Simulation summary

a lone Cu adatom on the Ga-alloyed Co(0001) surface, with Ga in 25% of top-layer sites was studied in RPBE (remark: the added element's arrangement is assumed), where its closest Co separation at the energetically most favourable adsorption site equals 2.45 Å, its height above the topmost atom of the clean surface at the most stable adsorption site equals 1.56 Å, its Bader charge in the ground-state adsorption site equals 0.01 e and its abs(ms) of the adatom from Hirshfeld partitioning, lowest-energy adsorption site equals 0.10 Bohr magnetons.